Y2Pd6As3 (P-62m)
functional: r2SCAN
unscreened Drude plasma frequency ħω_p: 2.95 eV
smallest principal value of unscreened ħω_p: 2.80 eV
energy of the lowest plasmon mode: 11.77 eV
−ε′/ε″ (633 nm): 0.00
percentage of solar radiation absorbed by an opaque slab: 43 %
visible light transmittance of a 10 nm film: 25 %

Cl7Cs3Pu (Cm, #8)
functional: r²SCAN+U
V/N: 37.9 A^3/atom

Ga7La3Ni2 (R-3m, #166)
functional: r2SCAN
per-atom electron population of the occupied Ga(4s) states: 1.1
normalized first moment of the occupied Ga 4s projected density of states about EF: -6.35 eV
per-atom electron population of the occupied Ga(4p) states: 2.1
normalized first moment of the occupied Ga 4p projected density of states about EF: -3.08 eV

Sr3AtO6 (R-3)
functional: r2SCAN
average Sr Bader charge: 1.62 e
average At Bader charge: 2.92 e
average O Bader charge: -1.30 e

C2S3SeY6 (C2/m, #12)
functional: r2SCAN
reflectance at 450 nm: 24 %
reflectance at 550 nm: 23 %
reflectance at 633 nm: 22 %
reflectance at 650 nm: 21 %

Al2As2Fr2O7 (Imm2, #44)
functional: r²SCAN + spin-orbit coupling
hole-band spin splitting: 18 meV
linear-in-k valence-band spin-splitting parameter: 0.13 eV Å
CB spin splitting: 0.00 meV

AgAs4Sn5 (I4/mmm, #139)
functional: r2SCAN
ρλ along the worst axis: 27.1 ×10⁻¹⁶ Ω m²

SiTa2Ti (Cmcm, #63)
functional: r2SCAN
first-neighbor distance r(Ta–Si): 2.57 Å
first-neighbor distance r(Ti–Si): 2.66 Å

Ir3Rh3W2 (Amm2, #38)
functional: r2SCAN
N(EF) including spin-orbit coupling: 0.63 per eV per atom
atomization energy per atom with SOC: 6.60 eV/atom

BaSn6Sr (P-6m2, #187)
functional: r2SCAN
theoretical band-gap energy: 0.00 eV

Ag2Ga5Mg12 (C2/m, #12)
functional: r2SCAN
E_form: -0.09 eV/atom

GdMoO4 (I41/amd)
functional: r²SCAN+U
per-atom electron population of the occupied O(2p) states: 4.8
occupied O 2p band centre relative to the VBM: -4.75 eV

CoPtSc2 (P4/mmm, #123)
functional: r2SCAN
unscreened Drude plasma frequency ħω_p: 5.24 eV
smallest principal value of unscreened ħω_p: 4.71 eV
energy of the lowest plasmon mode: 13.41 eV
percentage of solar radiation absorbed by an opaque slab: 47 %
visible light transmittance of a 10 nm film: 32 %
width of the photon-energy range with hyperbolic dispersion: 0.00 eV

GeLa5Si2 (I4/mcm, #140)
functional: r2SCAN
remark: metallic, and in good metals electrons carry most of the heat
Pugh ratio (K/G): 1.88
longitudinal speed of sound: 3.90 km/s
transverse acoustic velocity: 2.17 km/s
mean acoustic wave velocity: 2.42 km/s
characteristic Debye temperature Θ: 236 K
minimum phonon thermal conductivity: 0.49 W/(m·K)

Se6Y5 (C2/m, #12)
functional: r²SCAN+rVV10
plasma frequency ωp: 4.13 eV
rms Fermi velocity ⟨v_F²⟩^(1/2): 6.61 ×10⁵ m/s
resistivity–mean free path product (ρλ): 19.8 ×10⁻¹⁶ Ω m²
lowest Drude plasma frequency: 3.74 eV
ħω_p (max): 4.60 eV
product of bulk resistivity and mean free path (ρ0λ) along the optimal axis: 16.3 ×10⁻¹⁶ Ω m²

H2IK3 (P-3m1, #164)
functional: r²SCAN+rVV10
energy separation ΔE to the next valence band: 0.00 eV

C3Nb4Sc2Sn3 (C2/c, #15)
functional: r2SCAN
g(EF): 0.44 per eV per atom

AgF8Hg2Pd (P2/m, #10)
functional: r2SCAN
theoretical Eg^dir: 0.62 eV
theoretical fundamental gap including spin–orbit effects: 0.57 eV

IrK3Rh2Se6 (C2/m, #12)
functional: r2SCAN
density of states effective mass for electrons: 1.3 m_0
conduction band effective density of states Nc at room temperature: 3.9e+19 cm⁻³
gap to the next-higher conduction band: 0.18 eV
effective hole mass: 1.2 m_0
m*_DOS,h: 5.0 m_0
effective density of states in the valence band at room temperature: 2.8e+20 cm⁻³

Rh5Sb2Y (Immm, #71)
functional: r2SCAN
plasma frequency ωp: 3.34 eV
rms Fermi velocity ⟨v_F²⟩^(1/2): 3.45 ×10⁵ m/s
resistivity–mean free path product (ρλ): 16.4 ×10⁻¹⁶ Ω m²
lowest Drude plasma frequency: 2.66 eV
ħω_p (max): 3.72 eV
product of bulk resistivity and mean free path (ρ0λ) along the optimal axis: 14.2 ×10⁻¹⁶ Ω m²

Mo4NbTa (Cmmm, #65)
functional: r2SCAN
plasma frequency ωp: 6.79 eV
rms Fermi velocity ⟨v_F²⟩^(1/2): 8.46 ×10⁵ m/s
resistivity–mean free path product (ρλ): 9.43 ×10⁻¹⁶ Ω m²
lowest Drude plasma frequency: 6.33 eV
ħω_p (max): 7.06 eV
product of bulk resistivity and mean free path (ρ0λ) along the optimal axis: 8.64 ×10⁻¹⁶ Ω m²

Cr3Rh (Pm-3n, #223)
functional: r2SCAN
11 component of the elastic stiffness tensor in Voigt notation: 269 GPa
12 component of the elastic stiffness tensor in Voigt notation: 45.1 GPa
44 component of the elastic stiffness tensor in Voigt notation: 66.5 GPa

Ga3InPd4Sr2 (P-4m2, #115)
functional: r2SCAN
g(EF): 0.50 per eV per atom

BaMnS4Y (P-1, #2)
functional: r2SCAN
remark: Some of its fitted couplings may be false, so none of these values can be relied on
mean combined spin moment of each Mn atom and the polarization it induces: 4 μB